Relaxed structures from a DFT study of interstitial N at the Si core of the Lomer edge dislocation in SiC (F-43m)

They can include metastable forms and reference structures, such as a clean host or a free molecule. Learned potentials proposed many of the starting structures, and made any amorphous part.

The defect in the dipole's cell (C280NSi280, charge +2, net moment 1 μB), relaxed in r2SCAN:
561
Lattice="15.3561 -15.482 -1.5404 15.3562 15.482 1.5401 0 0 12.3218" pbc="T T T"
Si 15.273 -13.833 0
C 13.897 -12.652 0
C 16.922 -12.727 0
Si 15.744 -9.397 0
Si 18.827 -9.441 0
Si 12.736 -9.319 0
Si 9.729 -9.207 0
C 14.276 -8.263 0
C 17.316 -8.307 0
C 20.434 -8.349 0
C 8.189 -8.192 0
C 11.271 -8.205 0
Si 6.647 -5.165 0
Si 9.725 -5.165 0
Si 12.737 -5.075 0
Si 15.742 -4.998 -0.001
Si 18.828 -4.951 0
Si 21.97 -4.874 0
Si 25.12 -4.871 0
C 8.187 -4.174 0
C 5.172 -4.065 -0.001
C 11.196 -4.055 0
C 14.173 -3.915 -0.003
C 17.224 -3.867 -0.001
C 20.345 -3.792 0
C 26.743 -3.791 0
C 23.544 -3.691 0
Si 6.991 -1.058 0
Si 9.333 -1.036 0.007
Si 4.078 -0.753 -0.026
Si 12.278 -0.737 -0.018
Si 1.078 -0.606 -0.002
Si 15.294 -0.605 -0.004
Si 18.376 -0.522 -0.001
Si 28.709 -0.522 0
Si 21.558 -0.365 0
Si 25.528 -0.364 0
C 15.036 -14.916 1.541
Si 14.064 -11.565 1.541
Si 17.107 -11.636 1.542
C 18.76 -10.563 1.539
C 15.659 -10.489 1.541
C 12.675 -10.372 1.541
Si 8.188 -7.184 1.541
Si 11.273 -7.187 1.541
Si 14.288 -7.197 1.541
Si 17.328 -7.196 1.541
Si 20.437 -7.196 1.542
Si 23.548 -7.188 1.545
C 6.642 -6.174 1.541
C 9.735 -6.174 1.541
C 12.778 -6.116 1.541
C 15.792 -6.086 1.541
C 18.871 -6.077 1.541
C 21.99 -6.032 1.541
Si 8.182 -3.182 1.541
Si 5.23 -3.033 1.541
Si 11.124 -3.024 1.54
Si 14.068 -2.846 1.54
Si 17.116 -2.77 1.541
Si 20.267 -2.668 1.541
Si 26.82 -2.667 1.541
Si 23.544 -2.534 1.541
C 6.76 -2.059 1.541
C 9.598 -2.04 1.54
C 3.885 -1.798 1.541
C 12.468 -1.78 1.54
C 15.483 -1.683 1.54
C 18.572 -1.617 1.541
C 28.511 -1.618 1.541
C 21.777 -1.481 1.541
C 25.307 -1.481 1.541
Si 5.816 1.195 1.541
Si 10.684 1.227 1.54
Si 2.938 1.558 1.541
Si 13.464 1.555 1.54
Si 16.462 1.652 1.54
Si 19.456 1.756 1.541
Si 27.633 1.755 1.54
C 7.462 1.961 1.54
Si 22.258 2.087 1.541
Si 24.83 2.086 1.54
C 4.676 2.639 1.541
C 11.675 2.703 1.54
C 14.81 2.767 1.541
C 17.835 2.832 1.541
N 8.253 2.932 1.541
C 20.708 3.051 1.541
C 26.381 3.051 1.54
C 23.544 3.325 1.541
Si 6.628 5.983 1.54
Si 9.778 6.008 1.54
Si 12.918 6.055 1.54
Si 15.993 6.089 1.541
Si 18.999 6.164 1.54
Si 22.005 6.276 1.54
C 8.196 7.129 1.54
C 11.316 7.151 1.54
C 14.425 7.182 1.54
C 17.459 7.219 1.54
C 20.464 7.277 1.54
Si 18.988 10.402 1.539
Si 12.906 10.537 1.54
Si 15.987 10.483 1.539
C 14.506 11.616 1.539
C 17.55 11.559 1.537
Si 15.293 -13.828 3.08
C 13.907 -12.653 3.081
C 16.953 -12.73 3.08
Si 15.744 -9.397 3.082
Si 18.825 -9.442 3.083
Si 12.736 -9.319 3.081
Si 9.729 -9.207 3.081
C 14.276 -8.263 3.081
C 17.315 -8.307 3.081
C 20.429 -8.347 3.084
C 8.189 -8.192 3.081
C 11.27 -8.205 3.081
Si 6.647 -5.165 3.082
Si 9.725 -5.164 3.081
Si 12.737 -5.075 3.081
Si 15.742 -4.998 3.082
Si 18.828 -4.951 3.082
Si 21.969 -4.874 3.083
Si 25.12 -4.872 3.083
C 8.187 -4.174 3.081
C 5.172 -4.065 3.083
C 11.196 -4.055 3.081
C 14.173 -3.915 3.084
C 17.223 -3.866 3.082
C 20.344 -3.792 3.082
C 26.742 -3.791 3.082
C 23.543 -3.691 3.082
Si 6.991 -1.057 3.081
Si 9.333 -1.037 3.073
Si 4.078 -0.753 3.107
Si 12.277 -0.737 3.099
Si 1.078 -0.605 3.083
Si 15.294 -0.604 3.085
Si 18.376 -0.522 3.082
Si 28.709 -0.522 3.081
Si 21.558 -0.365 3.081
Si 25.528 -0.364 3.081
C 5.734 0.264 3.121
C 10.545 0.342 3.103
C 2.74 0.484 3.084
C 13.616 0.496 3.087
C 16.687 0.57 3.082
C 19.773 0.671 3.081
C 27.311 0.67 3.081
C 22.727 1.07 3.081
C 24.36 1.07 3.081
Si 4.885 3.75 3.088
Si 11.505 3.789 3.107
Si 14.631 3.857 3.087
Si 17.671 3.919 3.082
Si 20.615 4.101 3.081
Si 26.475 4.101 3.081
Si 23.545 4.289 3.081
C 6.602 4.813 3.09
C 9.825 4.852 3.096
C 12.99 4.935 3.082
C 16.078 4.997 3.081
C 19.06 5.111 3.081
C 22.016 5.272 3.081
C 25.074 5.272 3.081
Si 11.305 8.299 3.085
Si 14.408 8.292 3.082
Si 17.444 8.285 3.081
Si 20.46 8.295 3.081
C 12.866 9.412 3.082
C 15.94 9.395 3.081
C 18.952 9.362 3.081
C 9.745 9.453 3.082
Si 17.654 12.631 3.081
Si 14.613 12.713 3.081
C 16.238 13.793 3.081
Si 8.242 3.79 3.213
C 15.056 -14.912 4.621
Si 14.068 -11.566 4.621
Si 17.115 -11.636 4.622
C 18.759 -10.565 4.62
C 15.662 -10.491 4.621
C 12.676 -10.373 4.621
Si 8.188 -7.184 4.622
Si 11.272 -7.187 4.622
Si 14.287 -7.197 4.622
Si 17.328 -7.196 4.622
Si 20.435 -7.197 4.625
Si 23.545 -7.193 4.627
C 6.642 -6.174 4.622
C 9.735 -6.173 4.622
C 12.778 -6.116 4.622
C 15.791 -6.086 4.623
C 18.869 -6.077 4.623
C 21.989 -6.033 4.623
Si 8.186 -3.176 4.622
Si 5.237 -3.031 4.625
Si 11.121 -3.019 4.622
Si 14.061 -2.84 4.628
Si 17.112 -2.767 4.623
Si 20.264 -2.667 4.622
Si 26.823 -2.665 4.622
Si 23.544 -2.533 4.622
C 6.763 -2.056 4.624
C 9.599 -2.035 4.614
C 3.891 -1.799 4.641
C 12.462 -1.777 4.635
C 15.478 -1.681 4.625
C 18.569 -1.616 4.622
C 28.515 -1.616 4.622
C 21.776 -1.481 4.621
C 25.309 -1.48 4.621
Si 6.148 1.399 4.602
Si 10.173 1.459 4.62
Si 3.008 1.578 4.62
Si 13.356 1.595 4.627
Si 16.436 1.658 4.622
Si 19.448 1.757 4.621
Si 27.639 1.756 4.621
Si 22.257 2.086 4.621
Si 24.831 2.086 4.621
C 8.239 2.438 4.565
C 4.754 2.649 4.618
C 11.62 2.664 4.619
C 14.777 2.758 4.62
C 17.824 2.83 4.621
C 20.704 3.05 4.621
C 26.384 3.05 4.621
C 23.544 3.324 4.621
Si 6.614 5.976 4.638
Si 9.781 5.998 4.647
Si 12.917 6.054 4.628
Si 15.992 6.088 4.623
Si 18.999 6.164 4.622
Si 22.005 6.275 4.621
C 8.192 7.124 4.626
C 11.316 7.151 4.629
C 14.424 7.181 4.623
C 17.458 7.219 4.622
C 20.464 7.277 4.621
Si 18.988 10.402 4.622
Si 12.906 10.537 4.623
Si 15.987 10.484 4.623
C 14.506 11.616 4.623
C 17.55 11.559 4.625
Si 15.303 -13.826 6.161
C 13.912 -12.654 6.161
C 16.963 -12.73 6.161
Si 15.745 -9.399 6.161
Si 18.826 -9.444 6.161
Si 12.736 -9.32 6.161
Si 9.729 -9.208 6.161
C 20.434 -8.356 6.161
C 14.276 -8.264 6.161
C 17.315 -8.309 6.161
C 8.189 -8.193 6.161
C 11.271 -8.206 6.161
Si 6.65 -5.164 6.162
Si 9.726 -5.162 6.162
Si 12.735 -5.073 6.162
Si 15.739 -4.996 6.163
Si 18.826 -4.949 6.162
Si 21.968 -4.873 6.162
Si 25.12 -4.87 6.162
C 8.189 -4.171 6.162
C 5.176 -4.065 6.164
C 11.195 -4.053 6.162
C 14.17 -3.913 6.165
C 17.22 -3.865 6.163
C 20.342 -3.791 6.162
C 26.744 -3.789 6.162
C 23.543 -3.69 6.161
Si 7.029 -1.044 6.162
Si 9.331 -1.03 6.16
Si 4.151 -0.699 6.164
Si 12.206 -0.678 6.165
Si 1.105 -0.595 6.162
Si 15.264 -0.589 6.163
Si 18.366 -0.519 6.162
Si 28.72 -0.519 6.161
Si 21.555 -0.364 6.161
Si 25.532 -0.364 6.161
C 5.884 0.369 6.16
C 10.476 0.388 6.154
C 2.785 0.504 6.162
C 13.583 0.513 6.161
C 16.671 0.574 6.161
C 19.766 0.672 6.161
C 27.319 0.672 6.161
C 22.726 1.07 6.161
C 24.361 1.07 6.161
Si 8.198 3.592 6.164
Si 4.9 3.759 6.163
Si 11.481 3.773 6.167
Si 14.619 3.853 6.163
Si 17.665 3.918 6.162
Si 20.613 4.101 6.161
Si 26.477 4.1 6.161
Si 23.545 4.288 6.161
C 6.598 4.782 6.158
C 9.79 4.796 6.161
C 12.979 4.926 6.162
C 16.072 4.993 6.161
C 19.058 5.109 6.161
C 22.015 5.271 6.161
C 25.074 5.271 6.161
Si 11.303 8.296 6.168
Si 14.407 8.292 6.164
Si 17.444 8.284 6.163
Si 20.46 8.295 6.162
C 12.866 9.412 6.164
C 15.94 9.395 6.164
C 18.953 9.361 6.163
C 9.744 9.452 6.164
Si 17.66 12.632 6.171
Si 14.618 12.716 6.163
C 16.245 13.797 6.165
C 15.056 -14.912 7.701
Si 14.068 -11.566 7.701
Si 17.115 -11.636 7.701
C 18.759 -10.565 7.703
C 15.662 -10.491 7.701
C 12.676 -10.373 7.701
Si 8.189 -7.184 7.701
Si 11.272 -7.188 7.701
Si 14.287 -7.197 7.701
Si 17.328 -7.196 7.701
Si 20.435 -7.197 7.697
Si 23.545 -7.193 7.696
C 6.644 -6.175 7.701
C 9.735 -6.174 7.701
C 12.777 -6.116 7.701
C 15.791 -6.087 7.701
C 18.869 -6.077 7.7
C 21.989 -6.033 7.7
Si 8.187 -3.17 7.701
Si 5.245 -3.024 7.701
Si 11.122 -3.013 7.701
Si 14.048 -2.826 7.701
Si 17.105 -2.763 7.701
Si 20.262 -2.666 7.701
Si 26.825 -2.664 7.701
Si 23.544 -2.533 7.701
C 6.765 -2.049 7.701
C 9.603 -2.036 7.701
C 3.918 -1.772 7.702
C 12.446 -1.757 7.701
C 15.47 -1.674 7.701
C 18.564 -1.614 7.701
C 28.521 -1.614 7.701
C 21.774 -1.48 7.701
C 25.311 -1.48 7.701
Si 6.218 1.43 7.701
Si 10.145 1.444 7.701
Si 3.033 1.589 7.702
Si 13.338 1.599 7.701
Si 16.428 1.66 7.701
Si 19.445 1.758 7.701
Si 27.643 1.757 7.701
Si 22.257 2.086 7.701
Si 24.832 2.086 7.701
C 8.198 2.41 7.702
C 4.775 2.651 7.702
C 11.601 2.659 7.701
C 14.768 2.757 7.701
C 17.82 2.829 7.701
C 20.703 3.049 7.701
C 26.385 3.049 7.701
C 23.544 3.324 7.701
Si 6.624 5.95 7.702
Si 9.76 5.962 7.702
Si 12.91 6.047 7.702
Si 15.988 6.086 7.702
Si 18.998 6.163 7.702
Si 22.005 6.275 7.701
C 8.19 7.114 7.702
C 11.304 7.137 7.702
C 14.42 7.177 7.702
C 17.457 7.216 7.702
C 20.463 7.276 7.701
Si 18.991 10.403 7.703
Si 12.908 10.539 7.702
Si 15.99 10.484 7.705
C 14.51 11.618 7.703
C 17.554 11.559 7.708
Si 15.293 -13.828 9.242
C 13.907 -12.653 9.242
C 16.953 -12.73 9.243
Si 15.744 -9.398 9.24
Si 18.825 -9.442 9.239
Si 12.736 -9.319 9.241
Si 9.729 -9.207 9.241
C 14.276 -8.264 9.241
C 17.315 -8.308 9.242
C 20.429 -8.347 9.238
C 8.189 -8.193 9.241
C 11.27 -8.205 9.241
Si 6.65 -5.164 9.24
Si 9.726 -5.162 9.24
Si 12.735 -5.073 9.241
Si 15.739 -4.996 9.239
Si 18.827 -4.95 9.24
Si 21.969 -4.874 9.24
Si 25.12 -4.871 9.239
C 8.189 -4.172 9.24
C 5.176 -4.065 9.239
C 11.195 -4.054 9.241
C 14.17 -3.913 9.237
C 17.221 -3.865 9.24
C 20.343 -3.792 9.241
C 26.744 -3.79 9.24
C 23.543 -3.691 9.241
Si 7.029 -1.044 9.241
Si 9.331 -1.03 9.243
Si 4.151 -0.699 9.239
Si 12.206 -0.678 9.238
Si 1.105 -0.596 9.241
Si 15.264 -0.589 9.24
Si 18.366 -0.519 9.241
Si 28.72 -0.52 9.241
Si 21.555 -0.364 9.241
Si 25.532 -0.364 9.241
C 5.884 0.369 9.243
C 10.475 0.388 9.249
C 2.785 0.504 9.242
C 13.583 0.513 9.242
C 16.671 0.574 9.242
C 19.766 0.672 9.242
C 27.32 0.672 9.241
C 22.726 1.07 9.242
C 24.361 1.07 9.242
Si 8.198 3.592 9.239
Si 4.9 3.759 9.24
Si 11.481 3.773 9.236
Si 14.619 3.853 9.24
Si 17.665 3.918 9.241
Si 20.613 4.101 9.241
Si 26.477 4.1 9.241
Si 23.545 4.288 9.242
C 6.598 4.781 9.245
C 9.789 4.796 9.242
C 12.979 4.926 9.241
C 16.072 4.993 9.242
C 19.058 5.109 9.241
C 22.015 5.271 9.242
C 25.074 5.271 9.241
Si 11.303 8.296 9.235
Si 14.406 8.29 9.24
Si 17.444 8.283 9.241
Si 20.461 8.294 9.241
C 12.866 9.412 9.239
C 15.939 9.392 9.241
C 18.954 9.359 9.241
C 9.744 9.452 9.24
Si 17.675 12.646 9.242
Si 14.624 12.719 9.242
C 16.257 13.803 9.242
C 15.036 -14.916 10.781
Si 14.064 -11.566 10.781
Si 17.107 -11.636 10.78
C 18.76 -10.563 10.784
C 15.659 -10.489 10.781
C 12.675 -10.372 10.782
Si 8.189 -7.184 10.781
Si 11.272 -7.187 10.781
Si 14.287 -7.197 10.781
Si 17.328 -7.195 10.781
Si 20.437 -7.196 10.78
Si 23.548 -7.188 10.777
C 6.643 -6.174 10.781
C 9.735 -6.173 10.781
C 12.778 -6.116 10.781
C 15.792 -6.086 10.78
C 18.87 -6.077 10.781
C 21.99 -6.032 10.781
Si 8.185 -3.176 10.781
Si 5.237 -3.032 10.778
Si 11.121 -3.019 10.781
Si 14.061 -2.84 10.775
Si 17.112 -2.768 10.779
Si 20.265 -2.668 10.781
Si 26.822 -2.666 10.781
Si 23.544 -2.534 10.781
C 6.763 -2.056 10.779
C 9.599 -2.035 10.788
C 3.891 -1.799 10.762
C 12.462 -1.777 10.767
C 15.479 -1.681 10.778
C 18.569 -1.616 10.781
C 28.515 -1.617 10.781
C 21.776 -1.481 10.781
C 25.309 -1.481 10.781
Si 6.149 1.399 10.801
Si 10.173 1.459 10.783
Si 3.008 1.578 10.783
Si 13.356 1.595 10.776
Si 16.436 1.658 10.781
Si 19.448 1.757 10.782
Si 27.639 1.756 10.782
Si 22.257 2.086 10.782
Si 24.831 2.086 10.782
C 8.239 2.437 10.838
C 4.755 2.649 10.786
C 11.619 2.664 10.784
C 14.777 2.758 10.783
C 17.824 2.83 10.782
C 20.704 3.05 10.782
C 26.384 3.05 10.782
C 23.544 3.324 10.782
Si 6.614 5.976 10.765
Si 9.78 5.998 10.756
Si 12.917 6.053 10.775
Si 15.992 6.088 10.78
Si 18.999 6.163 10.781
Si 22.005 6.275 10.782
C 8.192 7.124 10.777
C 11.315 7.151 10.774
C 14.424 7.18 10.781
C 17.459 7.218 10.781
C 20.464 7.276 10.782
Si 18.991 10.403 10.78
Si 12.907 10.537 10.779
Si 15.989 10.484 10.778
C 14.509 11.617 10.78
C 17.554 11.559 10.776
Si 8.243 3.789 12.191
C 5.735 0.264 12.282
C 10.546 0.341 12.299
C 2.74 0.484 12.319
C 13.616 0.496 12.315
C 16.687 0.57 12.321
C 19.773 0.671 12.322
C 27.311 0.67 12.322
C 22.727 1.07 12.322
C 24.36 1.07 12.322
Si 4.885 3.75 12.315
Si 11.505 3.789 12.296
Si 14.63 3.857 12.316
Si 17.671 3.919 12.321
Si 20.615 4.101 12.322
Si 26.475 4.101 12.322
Si 23.545 4.288 12.322
C 6.602 4.812 12.314
C 9.825 4.852 12.307
C 12.989 4.935 12.321
C 16.078 4.996 12.322
C 19.06 5.111 12.322
C 22.016 5.272 12.322
C 25.074 5.272 12.322
Si 11.305 8.299 12.318
Si 14.408 8.292 12.32
Si 17.445 8.284 12.321
Si 20.461 8.295 12.321
C 12.867 9.412 12.32
C 15.941 9.395 12.32
C 18.953 9.361 12.321
C 9.745 9.453 12.32
Si 17.66 12.632 12.312
Si 14.617 12.715 12.32
C 16.245 13.796 12.319
